Calculated properties

Formula	System	Method	Remark	Result
unsupported 8-cation-layer (011) slab cleaved from ferroelectric o-HfO2 (Pca21)	polar along c, each face carrying 3 HCl per 37 Å² surface cell	r2SCAN+rVV10	not checked against measurements; includes the effect of the field from its faces' net charge; it may have no barrier to the lower form; rough, as the bare film leaves this phase; only metastable	binding energy per adsorbed HCl relative to the pristine film (negative for favorable binding) -1.331 eV
unsupported 8-cation-layer (011) slab cleaved from ferroelectric o-Hf0.5Zr0.5O2 (Pca21)	alternating hafnium and zirconium planes, polar direction c, 1 by 2 cell of area 75 Å² in which the positive face gains 3 F⁻ and the negative face has 3 O replaced by F	r2SCAN+rVV10	not checked against measurements; includes the effect of the field from its faces' net charge; rough, as the bare film leaves this phase	energy of reaction of HF with the clean slab to give surface charges and H2O, per charge pair (negative if downhill) -2.352 eV
a free-standing (001) film of 6 cation layers cut from polar orthorhombic (Pca21) ZrO2	polar axis c, with 2 HCl taken up on each face per 27 Å² cell, faces named by its polarization as cut	PBEsol on r2SCAN+rVV10 geometries	not checked against measurements; the film left that phase as it relaxed, and what it became depends on the search; rough, as the bare film leaves this phase	binding energy per adsorbed HCl relative to the pristine film (negative for favorable binding) -1.491 eV